DFT results

With TASK, we obtain for oxygen-vacancy–sulfur complex near the interface of an amorphous HfO2 film on amorphous In2O3 (z = 2.4 Å into amorphous In2O3, with z = 0 at interface 1) (remark: one site in one model; a metastable level in HSE06; the glass itself may hold the carrier; the passivant doesn't stay bonded at the defect; a nearby site is lower; a lower state of another sort isn't counted; includes a wider rearrangement of the stack; the same calculation in HSE06 missed its lab check) a (+6/+5) charge transition level above the VBM of amorphous In2O3 of 1.55 eV.